Relaxed structures from a DFT study of a Si vacancy near the interface of HfO2 on Si(001)

They can include metastable forms and reference structures, such as a clean host or a free molecule. Learned potentials proposed many of the starting structures, and made any amorphous part.

A periodic cell (H4Hf39O90Si103, charge -4), relaxed in r2SCAN:
236
Lattice="10.8885 0 0 0 10.8885 0 -0.3885 -0.5417 31.6355" pbc="T T T"
O 1.233 4.106 0.242
O 1.358 9.286 0.172
Si 7.641 8.303 0.38
Si 0.192 10.423 0.432
Si 5.358 10.633 0.444
Si 2.442 3.029 0.557
Si 7.449 3.107 0.745
Si 5.849 4.915 0.745
Si 0.032 5.145 0.685
Si 2.42 8.163 0.733
Si 1.272 1.262 1.698
Si 9.339 9.407 1.694
Si 6.556 1.246 1.853
Si 9.329 3.974 1.921
Si 6.716 6.734 1.923
Si 3.963 9.427 1.938
Si 3.999 4.047 1.957
Si 1.204 6.68 2.035
Si 2.58 -0.038 3.213
Si 10.748 2.554 3.157
Si 10.654 8.091 3.228
Si 8.016 10.752 3.162
Si 5.246 2.587 3.3
Si 8.08 5.41 3.328
Si 5.326 8.054 3.308
Si 2.668 5.389 3.364
Si 9.372 1.24 4.546
Si 1.215 3.961 4.56
Si 6.631 4.005 4.608
Si 1.193 9.462 4.561
Si 3.913 1.243 4.673
Si 9.399 6.774 4.697
Si 6.744 9.357 4.668
Si 4.041 6.703 4.772
Si 10.708 -0.089 5.946
Si 8.047 2.653 5.911
Si 10.754 5.336 5.945
Si 2.545 2.641 5.98
Si 2.577 8.099 5.968
Si 5.334 10.761 5.968
Si 5.506 5.39 6.179
Si 7.958 7.892 6.177
Si 1.154 1.302 7.31
Si 6.644 1.321 7.307
Si 3.919 4.035 7.304
Si 9.176 4.205 7.281
Si 1.183 6.746 7.328
Si 9.332 9.449 7.304
Si 4.034 9.35 7.35
Si 7.297 6.045 8.026
Si 2.587 -0.089 8.625
Si 10.625 2.762 8.588
Si 7.98 -0.053 8.681
Si 5.264 2.69 8.68
Si 2.562 5.41 8.693
Si 5.474 7.892 8.697
Si 10.673 8.111 8.688
Si 6.617 4.308 9.78
Si 9.119 6.738 9.836
Si 3.853 1.328 10.008
Si 9.313 1.404 9.99
Si 1.108 4.072 10.01
Si 1.174 9.51 9.992
Si 6.561 9.488 10.045
Si 3.911 6.804 10.069
Si 7.941 2.9 11.215
Si 10.711 0.038 11.316
Si 10.592 5.484 11.29
Si 5.194 -0.002 11.382
Si 2.488 2.703 11.37
Si 5.264 5.395 11.374
Si 7.946 8.114 11.351
Si 2.515 8.173 11.376
Si 6.558 1.52 12.555
Si 9.333 9.526 12.585
Si 3.903 4.034 12.72
Si 9.328 4.103 12.738
Si 1.174 6.764 12.688
Si 1.162 1.345 12.784
Si 6.6 6.751 12.785
Si 3.857 9.505 12.795
Si 7.964 0.117 13.73
Si 10.67 8.169 13.917
Si 5.238 2.705 14.107
Si -0.158 2.766 14.13
Si 2.607 5.429 14.051
Si 5.206 8.099 14.128
Si 2.513 -0.005 14.179
Si 7.974 5.402 14.175
Si 6.65 9.67 15.097
Si 9.193 1.365 15.268
Si 9.452 6.806 15.377
Si 1.073 9.448 15.399
Si 1.288 4.135 15.509
Si 3.938 1.322 15.567
Si 6.56 4.047 15.571
Si 3.896 6.73 15.614
Si 8.096 8.405 16.339
Si 10.292 -0.241 16.486
Si 1.959 7.653 16.605
Si 5.543 0.02 16.715
Si 7.643 2.325 16.738
Si 0.319 5.921 16.671
Si 2.903 3.008 16.864
Si 5.132 5.224 17.064
O 9.149 9.535 17.18
O 6.607 1.143 17.344
O 6.996 7.7 17.294
O 4.033 4.037 17.627
H 8.347 2.881 17.928
O 10.589 0.45 17.988
H 2.189 8.113 18
O 5.021 9.907 17.967
O -0.051 5.457 18.202
O 2.361 2.382 18.309
O 5.753 5.785 18.507
Hf 5.978 8.023 18.954
Hf 9.216 10.247 19.249
Hf 0.977 1.411 19.401
O 7.701 9.006 19.406
O 1.673 10.324 19.537
O 3.911 7.919 19.579
Hf 3.683 10.02 19.665
O 10.57 2.864 19.775
O 8.071 0.907 19.875
O 4.297 1.098 19.929
Hf 10.114 4.888 19.924
O 8.575 6.184 19.858
O 5.942 3.04 20.03
Hf 3.894 3.204 20.09
O 10.096 8.78 20.297
Hf 6.808 5 20.391
O 2.46 4.601 20.461
O 8.482 3.8 20.599
O 5.473 9.791 20.636
Hf 6.225 0.963 20.747
O 6.5 7.164 20.714
O 10.476 0.405 20.759
O 2.054 1.999 21.041
O 4.799 5.105 21.014
Hf 3.341 6.657 21.115
Hf 8.357 7.876 21.15
Hf 9.208 2.045 21.333
O 0.33 5.3 21.532
Hf 0.852 9.619 21.453
O 1.511 7.677 21.567
O 2.945 10.102 21.62
O 7.618 9.908 21.899
O 7.325 1.973 22.17
O 4 2.939 22.183
Hf 1.667 3.83 22.249
O 4.417 7.7 22.328
O 9.137 6.388 22.428
O -0.237 2.846 22.548
O 6.889 4.982 22.463
O 5.245 0.543 22.638
Hf 3.199 0.917 22.696
Hf 5.693 9.157 22.734
O 3.031 5.464 22.922
O 10.193 8.768 22.863
Hf 0.164 6.79 22.987
O 1.07 -0.21 23.247
Hf 5.005 4.552 23.175
O 7.396 7.977 23.246
O 9.208 0.787 23.423
O 2.037 2.288 23.664
Hf 8.618 9.767 23.714
Hf 7.832 6.022 24.008
Hf 0.206 1.51 24.073
Hf 6.805 1.51 24.081
O 0.867 5.069 24.06
O 5.952 3.247 24.342
O 1.655 7.757 24.337
O 6.659 10.383 24.415
O 3.32 -0.208 24.472
O 5.732 6 24.512
O 9.95 6.676 24.845
O 4.969 8.611 24.759
Hf 2.624 6.014 24.948
O 3.668 4.264 25.096
O 8.554 4.434 25.23
Hf 1.673 9.611 25.249
O 0.262 2.886 25.536
O 5.16 1.36 25.637
O 8.833 9.629 25.713
O 0.738 0.433 25.783
O 7.99 1.53 25.783
Hf 10.534 4.835 25.778
O 7.667 7.06 25.835
Hf 4.784 10.296 25.899
Hf 5.693 7.277 26.093
Hf 4.402 3.022 26.415
O 3.684 6.85 26.485
O 1.434 5.697 26.559
Hf 9.429 7.792 26.571
O 0.347 8.752 26.691
O 3.052 9.529 26.775
Hf 7.837 3.284 26.885
O 5.984 4.176 26.899
O 6.226 9.204 27.058
Hf 8.016 -0.143 27.341
Hf 0.502 1.843 27.358
O 2.534 2.701 27.352
O 9.816 3.409 27.369
O 9.912 6.019 27.526
O 9.834 0.519 27.867
O 4.521 0.307 27.976
O 7.13 1.688 28.066
Hf 2.42 6.695 28.15
O 6.139 6.723 28.108
O 8.928 8.918 28.219
O 1.456 0.236 28.542
O 3.729 5.265 28.667
Hf -0.053 9.737 28.7
O 4.771 2.934 28.766
O 7.865 4.322 28.762
Hf 3.135 9.946 28.838
Hf 5.896 4.88 28.909
Hf 10.15 4.652 29.047
O 1.631 8.476 28.98
O 0.566 2.985 29.096
O 6.937 -0.478 29.208
Hf 2.543 3.612 29.183
O 1.259 5.379 29.183
O 4.3 8.338 29.151
Hf 6.31 8.451 29.217
Hf 5.665 1.155 29.333
O 7.463 7.294 30.46
O 10.271 10.21 30.531
O 4.409 -0.142 30.622
O 2.817 2.393 30.738
O 5.388 4.821 30.808
H 7.23 2.231 30.875
O 9.852 5.121 30.934
H 2.678 6.967 31.187
O 6.056 8.925 31.519

A periodic cell (H4Hf39O90Si103, charge -4), relaxed in r2SCAN:
236
Lattice="10.8885 0 0 0 10.8885 0 -0.3885 -0.5417 31.6355" pbc="T T T"
O 1.154 4.178 0.243
O 1.273 9.37 0.166
Si 7.594 8.389 0.403
Si 0.114 10.516 0.435
Si 5.293 10.698 0.434
Si 2.361 3.105 0.582
Si 5.771 4.997 0.749
Si 10.827 5.207 0.672
Si 2.327 8.239 0.726
Si 7.375 3.194 0.757
Si 1.179 1.352 1.732
Si 9.262 9.527 1.719
Si 6.462 1.341 1.848
Si 9.26 4.04 1.945
Si 6.66 6.808 1.919
Si 3.872 9.514 1.912
Si 3.901 4.149 1.977
Si 1.079 6.767 2.01
Si 2.503 0.042 3.217
Si 7.963 0.039 3.167
Si 10.665 2.638 3.229
Si 10.565 8.182 3.235
Si 5.16 2.682 3.306
Si 8.012 5.482 3.339
Si 5.245 8.138 3.256
Si 2.484 5.452 3.361
Si 6.6 4.042 4.618
Si 6.626 9.534 4.558
Si 1.101 9.559 4.565
Si 3.816 1.346 4.676
Si 9.249 1.412 4.663
Si 1.044 4.081 4.682
Si 3.871 6.817 4.657
Si 9.366 6.812 4.707
Si 2.482 8.185 5.95
Si 5.26 -0.02 5.95
Si 10.635 0.016 5.968
Si 2.454 2.729 6.009
Si 5.264 5.438 5.971
Si 7.933 8.156 5.968
Si 8.034 2.912 6.127
Si 10.498 5.364 6.179
Si 6.654 1.35 7.274
Si 3.913 4.046 7.34
Si 6.805 6.607 7.328
Si 1.173 6.751 7.296
Si 3.892 9.502 7.295
Si 9.338 9.476 7.338
Si 1.011 1.457 7.368
Si 8.676 4.776 8.083
Si 2.491 0.016 8.628
Si 5.321 8.054 8.587
Si 7.994 -0.028 8.683
Si 5.313 2.672 8.682
Si 10.482 2.925 8.714
Si 2.55 5.403 8.697
Si 10.719 8.09 8.684
Si 6.896 4.061 9.791
Si 9.388 6.508 9.846
Si 3.916 1.283 10.003
Si 9.4 1.322 10.046
Si 4.003 6.725 10.021
Si 6.641 9.413 9.997
Si 1.241 9.457 9.996
Si 1.198 3.996 10.068
Si 8.028 7.93 11.231
Si -0.097 -0.067 11.343
Si 8.026 2.705 11.347
Si 5.459 5.31 11.258
Si 5.266 -0.1 11.357
Si 2.598 2.63 11.397
Si -0.113 5.398 11.414
Si 2.622 8.094 11.355
Si 9.374 9.383 12.521
Si 6.597 1.38 12.623
Si 4.046 3.991 12.667
Si 1.305 6.728 12.747
Si 6.686 6.667 12.749
Si 1.229 1.284 12.791
Si 9.411 4.019 12.781
Si 3.919 9.447 12.787
Si 8.019 -0.035 13.723
Si -0.161 8.112 13.917
Si 2.74 5.356 14.043
Si 5.297 2.647 14.119
Si 5.277 8.026 14.091
Si 2.572 -0.065 14.18
Si -0.087 2.69 14.156
Si 8.045 5.331 14.18
Si 6.725 9.55 15.116
Si 9.264 1.245 15.234
Si 9.534 6.727 15.377
Si 1.143 9.382 15.401
Si 1.388 4.059 15.491
Si 4.001 1.253 15.573
Si 6.642 3.967 15.581
Si 3.997 6.653 15.608
Si 8.179 8.308 16.363
Si 10.362 10.563 16.496
Si 2.05 7.574 16.583
Si 5.608 -0.064 16.703
Si 7.73 2.221 16.711
Si 0.409 5.84 16.654
Si 2.975 2.939 16.867
Si 5.205 5.149 17.069
O 9.22 9.455 17.195
O 6.68 1.056 17.324
O 7.082 7.61 17.324
O 4.098 3.971 17.635
H 8.456 2.76 17.896
O 10.626 0.407 17.985
H 2.261 8.041 17.978
O 5.067 9.846 17.966
O 0.013 5.403 18.187
O 2.402 2.341 18.312
O 5.801 5.727 18.514
Hf 6.012 7.98 18.943
Hf 9.242 10.222 19.245
Hf 1.006 1.38 19.398
O 7.715 8.994 19.407
O 1.703 10.291 19.538
O 3.942 7.884 19.577
Hf 3.715 9.988 19.667
O 10.602 2.836 19.769
O 8.101 0.885 19.87
O 4.333 1.066 19.919
Hf 10.15 4.864 19.909
O 8.617 6.166 19.859
O 5.97 3.012 20.037
Hf 3.924 3.174 20.091
O 10.115 8.758 20.3
Hf 6.836 4.972 20.39
O 2.483 4.572 20.457
O 8.513 3.778 20.585
O 5.49 9.761 20.648
Hf 6.257 0.926 20.749
O 6.528 7.133 20.702
O 10.503 0.381 20.754
O 2.081 1.97 21.041
O 4.821 5.08 21.014
Hf 3.363 6.631 21.114
Hf 8.377 7.854 21.146
Hf 9.233 2.024 21.324
O 0.348 5.283 21.526
Hf 0.875 9.599 21.455
O 1.531 7.657 21.567
O 2.97 10.082 21.623
O 7.622 9.913 21.903
O 7.35 1.954 22.162
O 4.019 2.92 22.187
Hf 1.687 3.811 22.244
O 4.442 7.672 22.326
O 9.15 6.376 22.431
O -0.215 2.829 22.54
O 6.909 4.976 22.461
O 5.262 0.532 22.639
Hf 3.215 0.903 22.696
Hf 5.7 9.144 22.74
O 3.044 5.442 22.923
O 10.205 8.756 22.864
Hf 0.177 6.774 22.985
O 1.083 -0.226 23.246
Hf 5.027 4.538 23.174
O 7.406 7.97 23.237
O 9.228 0.774 23.422
O 2.052 2.275 23.665
Hf 8.629 9.758 23.709
Hf 7.838 6.02 24.007
Hf 0.221 1.498 24.072
Hf 6.812 1.502 24.069
O 0.872 5.057 24.058
O 6.004 3.252 24.328
O 1.665 7.74 24.337
O 6.662 10.373 24.427
O 3.326 -0.224 24.467
O 5.733 5.993 24.511
O 9.953 6.671 24.844
O 4.971 8.602 24.759
Hf 2.631 5.994 24.948
O 3.676 4.24 25.103
O 8.551 4.436 25.223
Hf 1.672 9.598 25.246
O 0.257 2.88 25.533
O 5.144 1.37 25.611
O 8.837 9.628 25.709
O 0.746 0.428 25.785
O 7.988 1.524 25.777
Hf 10.529 4.829 25.774
O 7.665 7.062 25.834
Hf 4.789 10.298 25.887
Hf 5.689 7.27 26.094
Hf 4.371 3 26.441
O 3.677 6.845 26.485
O 1.429 5.686 26.556
Hf 9.432 7.795 26.568
O 0.351 8.745 26.689
O 3.053 9.525 26.77
Hf 7.811 3.288 26.864
O 5.95 4.17 26.902
O 6.22 9.203 27.059
Hf 8.008 -0.141 27.328
Hf 0.482 1.843 27.356
O 2.508 2.7 27.368
O 9.791 3.405 27.358
O 9.902 6.016 27.518
O 9.822 0.517 27.858
O 4.508 0.327 27.952
O 7.112 1.693 28.049
Hf 2.392 6.699 28.142
O 6.126 6.729 28.117
O 8.927 8.919 28.217
O 1.438 0.243 28.546
O 7.838 4.327 28.746
O 3.698 5.272 28.663
Hf -0.074 9.748 28.725
O 4.745 2.941 28.789
Hf 3.118 9.958 28.818
Hf 5.868 4.884 28.908
Hf 10.113 4.652 29.038
O 1.612 8.488 28.984
O 0.532 2.992 29.093
O 6.925 -0.468 29.202
Hf 2.503 3.629 29.194
O 1.227 5.391 29.185
O 4.284 8.358 29.161
Hf 6.289 8.468 29.215
Hf 5.652 1.163 29.318
O 7.446 7.371 30.491
O 10.209 10.292 30.525
O 4.369 -0.093 30.597
O 2.752 2.446 30.773
O 5.346 4.885 30.804
H 7.141 2.314 30.884
O 9.765 5.15 30.907
H 2.589 7.035 31.188
O 6 8.991 31.534

A periodic cell (H4Hf39O90Si103, charge -4), relaxed in r2SCAN:
236
Lattice="10.8885 0 0 0 10.8885 0 -0.3885 -0.5417 31.6355" pbc="T T T"
O 1.305 9.322 0.147
O 1.208 4.141 0.236
Si 7.612 8.336 0.387
Si 0.149 10.464 0.436
Si 5.317 10.663 0.44
Si 2.413 3.06 0.565
Si 7.42 3.164 0.723
Si 5.815 4.961 0.738
Si -0.007 5.166 0.68
Si 2.359 8.197 0.723
Si 1.232 1.299 1.704
Si 9.297 9.444 1.698
Si 6.518 1.31 1.823
Si 9.301 3.997 1.93
Si 6.684 6.771 1.924
Si 3.906 9.467 1.913
Si 3.968 4.099 1.954
Si 1.127 6.72 2.018
Si 7.989 -0.047 3.124
Si 2.541 -0.002 3.212
Si 10.719 2.583 3.182
Si 10.589 8.114 3.242
Si 5.231 2.653 3.307
Si 2.582 5.421 3.329
Si 8.05 5.442 3.326
Si 5.275 8.105 3.274
Si 1.135 9.495 4.545
Si 9.324 1.292 4.572
Si 1.166 4.008 4.586
Si 6.64 4.047 4.644
Si 6.676 9.482 4.573
Si 3.881 1.305 4.651
Si 3.93 6.768 4.688
Si 9.358 6.769 4.729
Si 10.673 -0.069 5.952
Si 5.301 -0.047 5.953
Si 2.536 2.687 5.987
Si 8.073 2.73 5.997
Si 10.676 5.309 6.029
Si 2.497 8.136 5.954
Si 7.907 8.079 6.041
Si 5.348 5.459 6.061
Si 1.155 1.312 7.307
Si 6.645 1.358 7.317
Si 3.945 4.042 7.342
Si 1.151 6.743 7.332
Si 9.338 9.435 7.338
Si 3.899 9.486 7.291
Si 9.191 4.19 7.515
Si 6.809 6.623 7.561
Si 2.541 -0.041 8.639
Si 10.677 2.715 8.599
Si 5.276 8.089 8.592
Si 7.987 -0.047 8.674
Si 5.399 2.796 8.742
Si 2.554 5.401 8.686
Si 10.584 7.982 8.737
Si 7.003 4.415 9.674
Si 9.002 6.387 9.707
Si 1.169 9.435 9.942
Si 3.922 1.347 9.96
Si 9.364 1.354 10.002
Si 1.151 4.028 10.024
Si 3.957 6.758 10.029
Si 6.589 9.452 10.006
Si 7.983 2.831 11.222
Si 7.971 7.973 11.232
Si -0.135 -0.042 11.303
Si 5.227 -0.035 11.345
Si 5.4 5.327 11.255
Si 10.624 5.445 11.279
Si 2.549 8.123 11.338
Si 2.555 2.67 11.361
Si 9.32 9.432 12.499
Si 6.605 1.456 12.552
Si 3.97 4.048 12.662
Si 9.376 4.043 12.727
Si 1.202 6.72 12.657
Si 6.611 6.711 12.737
Si 1.197 1.309 12.752
Si 3.88 9.47 12.753
Si 7.989 0.031 13.727
Si 10.68 8.129 13.898
Si 2.651 5.403 14.048
Si -0.122 2.721 14.131
Si 5.274 2.691 14.089
Si 7.997 5.356 14.141
Si 5.227 8.059 14.106
Si 2.543 -0.04 14.162
Si 6.693 9.587 15.107
Si 9.243 1.294 15.248
Si 9.474 6.744 15.366
Si 1.115 9.399 15.386
Si 1.332 4.078 15.499
Si 3.972 1.292 15.551
Si 6.604 4.01 15.574
Si 3.931 6.702 15.619
Si 8.138 8.337 16.382
Si 10.336 10.594 16.518
Si 1.987 7.605 16.629
Si 5.577 -0.028 16.721
Si 7.693 2.273 16.739
Si 0.345 5.857 16.684
Si 2.943 2.967 16.883
Si 5.17 5.194 17.09
O 9.188 9.483 17.205
O 6.656 1.088 17.337
O 7.028 7.656 17.333
O 4.067 4.003 17.641
H 8.398 2.813 17.935
O 10.6 0.426 18.007
H 2.144 8.052 18.038
O 5.043 9.88 17.981
O -0.014 5.436 18.225
O 2.387 2.353 18.324
O 5.774 5.755 18.538
Hf 5.99 8.004 18.981
Hf 9.227 10.236 19.274
Hf 0.992 1.401 19.421
O 7.709 9.001 19.421
O 1.689 10.311 19.546
O 3.922 7.904 19.587
Hf 3.699 10.01 19.686
O 10.583 2.852 19.783
O 8.086 0.902 19.889
O 4.321 1.083 19.932
Hf 10.128 4.877 19.946
O 8.591 6.174 19.869
O 5.96 3.026 20.05
Hf 3.914 3.191 20.119
O 10.109 8.768 20.313
Hf 6.824 4.985 20.416
O 2.474 4.588 20.472
O 8.5 3.79 20.622
O 6.516 7.15 20.732
O 5.484 9.772 20.652
O 10.491 0.394 20.772
Hf 6.243 0.943 20.767
O 4.811 5.092 21.034
O 2.07 1.986 21.056
Hf 3.351 6.646 21.132
Hf 8.37 7.868 21.169
Hf 9.22 2.032 21.355
O 0.345 5.296 21.546
Hf 0.866 9.61 21.47
O 1.524 7.67 21.578
O 2.959 10.093 21.634
O 7.628 9.911 21.907
O 7.335 1.962 22.185
O 4.012 2.93 22.203
Hf 1.68 3.826 22.267
O 4.43 7.691 22.339
O 9.147 6.383 22.438
O 6.901 4.977 22.482
O 5.251 0.532 22.648
O -0.222 2.845 22.555
Hf 3.204 0.907 22.718
Hf 5.702 9.152 22.755
O 3.037 5.459 22.936
O 10.205 8.766 22.875
Hf 0.174 6.787 23.003
Hf 5.016 4.552 23.197
O 1.083 -0.208 23.253
O 7.41 7.978 23.253
O 9.228 0.785 23.422
O 2.047 2.288 23.68
Hf 8.628 9.77 23.725
Hf 7.842 6.023 24.024
Hf 0.217 1.511 24.088
Hf 6.806 1.51 24.099
O 0.873 5.067 24.072
O 1.662 7.754 24.344
O 5.969 3.252 24.355
O 6.672 10.381 24.424
O 3.322 -0.208 24.485
O 5.739 6.005 24.521
O 4.974 8.618 24.767
O 9.954 6.679 24.854
Hf 2.629 6.013 24.967
O 3.677 4.264 25.111
O 8.558 4.439 25.238
Hf 1.67 9.607 25.265
O 0.266 2.891 25.546
O 5.158 1.364 25.639
O 8.838 9.635 25.721
O 0.741 0.436 25.792
O 7.997 1.533 25.786
Hf 10.538 4.84 25.791
O 7.671 7.068 25.844
Hf 4.778 10.301 25.916
Hf 5.697 7.284 26.104
Hf 4.398 3.019 26.437
O 3.686 6.863 26.491
O 1.437 5.705 26.572
Hf 9.434 7.8 26.584
O 0.349 8.755 26.695
O 3.046 9.535 26.785
Hf 7.833 3.291 26.892
O 5.979 4.181 26.904
O 6.221 9.209 27.066
Hf 8.015 -0.139 27.35
Hf 0.499 1.85 27.369
O 2.53 2.705 27.364
O 9.813 3.415 27.374
O 9.911 6.026 27.531
O 9.829 0.528 27.871
O 4.514 0.317 27.978
O 7.121 1.692 28.063
O 6.135 6.736 28.114
Hf 2.429 6.716 28.168
O 8.931 8.928 28.226
O 1.447 0.248 28.554
O 3.727 5.27 28.658
Hf -0.065 9.752 28.729
O 4.768 2.942 28.775
O 7.859 4.33 28.759
Hf 5.892 4.893 28.914
Hf 3.122 9.963 28.852
O 1.614 8.495 28.991
O 0.562 2.997 29.1
Hf 10.15 4.661 29.052
O 4.263 8.325 29.139
O 6.928 -0.471 29.213
Hf 2.535 3.628 29.193
O 1.258 5.397 29.193
Hf 6.278 8.464 29.229
Hf 5.662 1.165 29.341
O 7.436 7.324 30.466
O 10.226 10.263 30.534
O 4.377 -0.136 30.599
O 2.797 2.415 30.747
H 7.2 2.302 30.849
O 5.36 4.87 30.801
O 9.811 5.131 30.923
H 2.619 6.986 31.185
O 6.019 8.953 31.519

A periodic cell (H4Hf39O90Si103, charge -3, net moment 1 μB), relaxed in r2SCAN:
236
Lattice="10.8885 0 0 0 10.8885 0 -0.3885 -0.5417 31.6355" pbc="T T T"
O 1.269 9.381 0.173
O 1.146 4.186 0.255
Si 7.596 8.411 0.412
Si 0.11 10.527 0.433
Si 5.297 10.714 0.435
Si 2.354 3.114 0.584
Si 10.819 5.218 0.669
Si 2.328 8.249 0.72
Si 7.368 3.208 0.762
Si 5.763 5.012 0.752
Si 1.172 1.363 1.732
Si 9.263 9.55 1.734
Si 6.46 1.354 1.853
Si 9.251 4.054 1.944
Si 6.659 6.82 1.919
Si 3.87 9.527 1.905
Si 3.891 4.156 1.984
Si 1.076 6.779 2.002
Si 2.499 0.051 3.21
Si 7.96 0.066 3.18
Si 10.656 2.653 3.226
Si 5.242 8.153 3.246
Si 10.571 8.197 3.229
Si 5.153 2.686 3.304
Si 8.008 5.495 3.337
Si 2.472 5.467 3.362
Si 6.619 9.551 4.55
Si 6.584 4.057 4.607
Si 3.864 6.834 4.644
Si 1.099 9.573 4.56
Si 3.806 1.355 4.671
Si 9.254 1.439 4.679
Si 1.028 4.088 4.689
Si 9.36 6.835 4.693
Si 5.251 -0.015 5.94
Si 2.483 8.198 5.939
Si 10.636 0.025 5.968
Si 2.449 2.736 6.007
Si 5.251 5.448 5.957
Si 7.931 8.175 5.954
Si 7.988 2.918 6.136
Si 10.505 5.412 6.178
Si 6.635 1.343 7.28
Si 3.91 4.052 7.332
Si 6.829 6.588 7.286
Si 1.185 6.772 7.301
Si 3.914 9.485 7.288
Si 9.338 9.483 7.332
Si 1.029 1.444 7.363
Si 8.707 4.733 8.022
Si 2.511 0 8.622
Si 5.35 8.028 8.58
Si 7.994 -0.026 8.678
Si 5.302 2.672 8.681
Si 10.496 2.909 8.705
Si 2.55 5.406 8.691
Si 10.72 8.1 8.682
Si 6.908 4.047 9.766
Si 9.394 6.496 9.815
Si 3.914 1.28 10.001
Si 9.402 1.319 10.04
Si 4.006 6.724 10.009
Si 6.645 9.412 9.987
Si 1.245 9.461 9.99
Si 1.202 3.997 10.058
Si 5.463 5.31 11.238
Si 8.029 7.926 11.211
Si -0.091 -0.063 11.339
Si 8.03 2.7 11.338
Si 2.625 8.096 11.345
Si 5.266 -0.104 11.35
Si 2.594 2.629 11.39
Si -0.112 5.395 11.4
Si 9.389 9.372 12.507
Si 6.61 1.364 12.614
Si 4.052 3.983 12.654
Si 1.313 6.721 12.73
Si 6.695 6.659 12.734
Si 1.238 1.279 12.788
Si 9.414 4.014 12.769
Si 3.928 9.436 12.779
Si 8.03 -0.054 13.725
Si -0.149 8.1 13.918
Si 2.744 5.349 14.037
Si 5.312 2.636 14.111
Si 5.288 8.012 14.085
Si 2.583 -0.074 14.179
Si -0.081 2.682 14.15
Si 8.049 5.323 14.173
Si 6.726 9.54 15.116
Si 9.27 1.239 15.23
Si 9.53 6.723 15.378
Si 1.15 9.378 15.402
Si 1.386 4.055 15.485
Si 4.003 1.256 15.565
Si 6.644 3.966 15.579
Si 3.996 6.652 15.601
Si 8.176 8.302 16.379
Si 10.366 10.562 16.508
Si 2.05 7.57 16.587
Si 5.605 -0.067 16.707
Si 7.732 2.219 16.712
Si 0.405 5.835 16.661
Si 2.968 2.933 16.871
Si 5.205 5.149 17.073
O 9.221 9.451 17.193
O 6.688 1.047 17.315
O 7.072 7.61 17.329
O 4.093 3.971 17.611
H 8.461 2.752 17.896
O 10.624 0.406 17.989
H 2.263 8.024 17.985
O 5.062 9.846 17.963
O 0.019 5.394 18.189
O 2.398 2.33 18.306
O 5.793 5.724 18.515
Hf 6.009 7.98 18.962
Hf 9.244 10.22 19.257
Hf 1.009 1.38 19.412
O 7.718 8.991 19.408
O 1.701 10.287 19.538
O 3.939 7.88 19.577
Hf 3.711 9.986 19.676
O 10.601 2.832 19.772
O 8.102 0.884 19.872
O 4.339 1.059 19.918
Hf 10.149 4.859 19.918
O 8.617 6.161 19.857
O 5.975 3.008 20.038
Hf 3.933 3.168 20.122
O 10.117 8.753 20.301
Hf 6.839 4.965 20.402
O 2.485 4.565 20.464
O 8.517 3.775 20.598
O 5.492 9.747 20.644
O 6.531 7.126 20.709
O 10.503 0.377 20.759
Hf 6.261 0.911 20.756
O 2.087 1.965 21.048
O 4.822 5.071 21.022
Hf 3.36 6.624 21.12
Hf 8.381 7.851 21.152
Hf 9.231 2.018 21.337
O 0.348 5.281 21.529
Hf 0.875 9.592 21.461
O 1.532 7.653 21.572
O 2.97 10.076 21.626
O 7.621 9.914 21.902
O 7.345 1.949 22.166
O 4.029 2.908 22.201
Hf 1.683 3.81 22.254
O 4.442 7.667 22.328
O 9.149 6.371 22.431
O -0.214 2.826 22.544
O 6.909 4.97 22.468
O 5.259 0.516 22.641
Hf 3.212 0.892 22.71
Hf 5.7 9.137 22.747
O 3.044 5.438 22.927
O 10.202 8.753 22.861
Hf 0.174 6.772 22.99
O 1.085 -0.23 23.249
Hf 5.029 4.535 23.187
O 7.409 7.97 23.238
O 9.231 0.772 23.416
O 2.051 2.271 23.671
Hf 8.629 9.759 23.711
Hf 7.838 6.02 24.011
Hf 0.221 1.494 24.078
Hf 6.806 1.5 24.075
O 0.871 5.053 24.059
O 6.011 3.256 24.345
O 1.66 7.737 24.341
O 6.665 10.37 24.433
O 3.322 -0.233 24.475
O 5.732 5.994 24.515
O 9.95 6.67 24.845
O 4.972 8.599 24.762
Hf 2.629 5.992 24.949
O 3.675 4.238 25.104
O 8.549 4.435 25.222
Hf 1.671 9.593 25.256
O 0.255 2.876 25.537
O 5.137 1.367 25.604
O 8.846 9.627 25.71
O 0.743 0.422 25.789
O 7.989 1.523 25.776
Hf 10.524 4.823 25.774
O 7.662 7.061 25.838
Hf 4.791 10.296 25.891
Hf 5.686 7.267 26.1
Hf 4.367 2.998 26.441
O 3.671 6.843 26.489
O 1.423 5.68 26.554
Hf 9.428 7.792 26.572
O 0.354 8.735 26.705
O 3.056 9.518 26.778
Hf 7.802 3.291 26.859
O 5.94 4.175 26.906
O 6.225 9.205 27.06
Hf 8.008 -0.137 27.325
Hf 0.479 1.84 27.361
O 2.504 2.7 27.37
O 9.782 3.4 27.358
O 9.898 6.011 27.517
O 4.505 0.334 27.949
O 9.821 0.512 27.861
O 7.106 1.698 28.041
Hf 2.37 6.693 28.135
O 6.125 6.732 28.124
O 8.92 8.916 28.22
O 1.435 0.24 28.552
O 7.83 4.328 28.747
O 3.686 5.28 28.67
Hf -0.074 9.744 28.726
O 4.737 2.948 28.794
Hf 3.121 9.956 28.819
Hf 5.858 4.887 28.908
Hf 10.1 4.647 29.035
O 1.621 8.486 28.993
O 0.526 2.99 29.096
O 6.928 -0.456 29.203
Hf 2.496 3.631 29.193
O 1.214 5.388 29.186
O 4.314 8.39 29.189
Hf 6.313 8.476 29.212
Hf 5.648 1.168 29.311
O 7.464 7.39 30.509
O 10.2 10.294 30.527
O 4.376 -0.065 30.61
O 2.746 2.456 30.78
O 5.338 4.891 30.81
H 7.148 2.331 30.895
O 9.754 5.154 30.907
H 2.589 7.043 31.185
O 6.01 9.011 31.552
